Calculated properties

YCrF$_6$ [R$\bar{3}$], (0001) in-plane biaxial strain of -3% | HSE06 | lattice constant a: 5.588 Å | density: 3.290 g/cm³ | mean distance to the nearest neighbour: 1.937 Å | shortest distance from Y to its first shell of neighbours: 2.170 Å | longest distance from Y to its first shell of neighbours: 2.170 Å
CdPdAu$_6$ [I4/mmm] | r2SCAN | lattice constant a: 4.083 Å | lattice constant c: 16.68 Å | density: 16.72 g/cm³ | mean distance to the nearest neighbour: 2.888 Å | shortest distance from Cd to its first shell of neighbours: 2.887 Å | longest distance from Cd to its first shell of neighbours: 2.899 Å